Calculated properties

At the r²SCAN level, SrMgPdSn2 in #129 shows an Im ε_inter at ħω = 0.5 eV of 60, an Im ε_inter at ħω = 0.75 eV of 37, an Im ε_inter at ħω = 1 eV of 26, an Im ε_inter at ħω = 1.25 eV of 18, an Im ε_inter at ħω = 1.5 eV of 15 and an Im ε_inter at ħω = 2 eV of 11.
According to r2SCAN+rVV10, BaAg2SiSe2S2 in #42 has an effective hole mass parallel to b of 0.41 m₀, a hole eff. mass (a direction) of 0.44 m₀ and a hole effective mass along the c axis of 0.72 m₀.